[r2SCAN] Zn₂Sc₃Si₃ [#63]: Sc 3d partial density of states at the Fermi level per eV per Sc atom = 0.88, Zn 3d partial density of states at the Fermi level per eV per Zn atom = 0.018, Si 3p partial density of states at the Fermi level per eV per Si atom = 0.19
[r2SCAN] Hf6FeAs2 [P-62m]: Hf 5d partial density of states at the Fermi level per eV per Hf atom = 0.63, Fe 3d partial density of states at the Fermi level per eV per Fe atom = 0.80, As 4s partial density of states at the Fermi level per eV per As atom = 0.006, As 4p partial density of states at the Fermi level per eV per As atom = 0.054